{"formula": "V8Au", "sg": "I4/mmm, no. 139", "case": "(001) biaxial strain, ε∥ = +2%, ε⊥ = 0", "xc": "PET-OMat-S (machine-learned potential)", "remark": "without LO-TO splitting", "highest-frequency Γ mode without LO–TO splitting [cm^-1]": 294}
{"formula": "Sc2SnP", "sg": "Cmcm, no. 63", "xc": "PET-OMat-S (machine-learned potential)", "lowest zone-center optical phonon frequency (negative if imaginary) [cm^-1]": 62.63}